[PBEsol] TlIn (R-3m): mass per unit volume = 9.933 g/cm^3, average distance from each atom to its closest neighbor = 3.353 Å, a = 3.356 Å, c = 16.42 Å, Tl-site bond length averaged over the 6 nearest neighbours = 3.353 Å
[PBEsol] ZrS2 (Pca21): mass per unit volume = 4.421 g/cm^3, average distance from each atom to its closest neighbor = 2.515 Å, a = 6.378 Å, cell parameter along the b axis = 6.014 Å, c = 6.085 Å, d_min(Zr–any atom) = 2.470 Å; vs experiment: ZrS2 (hexagonal, P-3m1): density = 3.82 g/cm³ (theoretical density)
[PBE] LiO₂ (lithium superoxide) (Fd-3m): mass per unit volume = 1.319 g/cm^3, average distance from each atom to its closest neighbor = 1.981 Å, a = 9.222 Å, Li-site bond length averaged over the 6 nearest neighbours = 1.981 Å
[LDA] CaBe₃O₈ (R-3): mass per unit volume = 3.617 g/cm^3, average distance from each atom to its closest neighbor = 1.616 Å, a = 6.367 Å, c = 7.654 Å, Be-site bond length averaged over the 6 nearest neighbours = 1.835 Å
[PBEsol] CsCl-type LiHg, +1.5% [110] uniaxial strain: mass per unit volume = 9.796 g/cm^3, average distance from each atom to its closest neighbor = 2.836 Å, smallest first-neighbour distance of lithium = 2.836 Å, largest Li–ligand distance in the first coordination shell = 2.841 Å, average strain perpendicular to the loading direction = -0.579 %
[PBE] rocksalt tantalum carbide, biaxially strained by -3% in the (001) plane: mass per unit volume = 15.04 g/cm^3, average distance from each atom to its closest neighbor = 2.172 Å, smallest first-neighbour distance of carbon = 2.172 Å, largest C–ligand distance in the first coordination shell = 2.259 Å, out-of-plane strain ε⊥ for the (001) orientation = 0.867 %; vs experiment: unstrained TaC (fcc, Fm-3m): density = 14.48 g/cm³
[PBEsol] HfGe₂SiO₈ (P3): mass per unit volume = 3.445 g/cm^3, average distance from each atom to its closest neighbor = 1.705 Å, a = 5.315 Å, c = 9.454 Å, Hf-site bond length averaged over the 4 nearest neighbours = 1.929 Å
[PBEsol] MnB₂ (manganese diboride) (P6/mmm) (remark: not the ground state): mass per unit volume = 5.730 g/cm^3, average distance from each atom to its closest neighbor = 1.894 Å, a = 2.976 Å, c = 2.892 Å, Mn-site bond length averaged over the 12 nearest neighbours = 2.246 Å; vs experiment: density = 5.344 g/cm³ (X-ray), a = 3.009, c = 3.037 Å (hexagonal)